- monoclinic NSn2Zn [C2/m, No. 12]: PBEsol average volume per atom 17.7 Å3/atom
- trigonal MoN6Ti4Zr [P3m1, No. 156]: PET-OMAD-S (machine-learned potential) modulus of rigidity (Hill average) 132.2 GPa, Hill Young's modulus EH 340.1 GPa, stiffness matrix element C11 429.7 GPa, stiffness matrix element C12 150.5 GPa, stiffness matrix element C13 212.0 GPa, stiffness matrix element C33 382.7 GPa
- tetragonal HfMoNiTi [P4mm, No. 99]: PBEsol (remark: doubtful) Fermi velocity averaged over the Fermi surface 3.138 10⁵ m/s
- monoclinic I4In2Sr [C2/m, No. 12], under 1 GPa pressure: PBEsol (remark: without LO-TO splitting) top zone-centre optical mode 138 1/cm
- CsAgO2 [Pmmm]: LDA lowest optical phonon frequency at Γ (imaginary shown as negative) 63.25 1/cm
- monoclinic BiKO2 [C2/c, No. 15], +3% equibiaxial strain in (010): B1WC calculated energy band gap 2.75 eV
- orthorhombic ordered Mg0.5Zn0.5O [Pmn21, No. 31], +1.6% (001) biaxial strain, out-of-plane dimension fixed: HSE06 calculated energy band gap 3.40 eV [experiment: Mg0.5Zn0.5O (alloy): band gap = 4.5 eV (film, metastable solid solution)]
- cubic CuIr [Pm-3m, No. 221]: PBEsol density of states within about 0.2 eV of the Fermi energy 1.730 states/eV per atom, Fermi velocity averaged over the Fermi surface 3.167 10⁵ m/s, modulus of rigidity (Hill average) 60.42 GPa, Hill Young's modulus EH 168.8 GPa, stiffness matrix element C11 284.6 GPa, stiffness matrix element C12 266.2 GPa
- Hg2Zn2S3Se [R3m]: PBEsol (remark: without LO-TO splitting) top zone-centre optical mode 321 1/cm
- hafnon (HfO4Si), +3% equibiaxial strain in (001): r2SCAN calculated energy band gap 5.71 eV [experiment: unstrained HfO4Si (amorphous): band gap = 6.0 eV]
- cubic AuGaLaMg [F-43m, No. 216]: r2SCAN (remark: without LO-TO splitting) top zone-centre optical mode 180 1/cm
- Mg2ZnBN3 [P63/mmc]: SevenNet-0 (machine-learned potential) stiffness matrix element C44 31.54 GPa, Voigt-Reuss-Hill Poisson ratio ν_VRH 0.332, longitudinal sound velocity vl (polycrystalline) 7.090 km/s, transverse sound velocity vt of the polycrystalline aggregate 3.558 km/s, Debye temperature derived from elastic moduli 512.9 K
- rhombohedral AlB4P5 [R3m, No. 160]: TM average volume per atom 12.9 Å3/atom
- tetragonal CdTa8 [I4/mmm, No. 139]: HSE06 average volume per atom 18.3 Å3/atom
- orthorhombic ordered Cd0.75Zn0.25Se [Amm2, No. 38], +1.2% shear, axes [010] and [100]: LDA calculated energy band gap 0.48 eV
- orthorhombic PbSeSn2Te3Zn [Amm2, No. 38]: PBEsol average volume per atom 29.6 Å3/atom